Computed values

Within PBEsol, orthorhombic cobalt platinum silicide Co₂PtSi₆ (No. 71) (fixed Co₂NiSi₆ cell) is found to have a density of states within about 0.2 eV of the Fermi level of 0.239 states/eV per atom.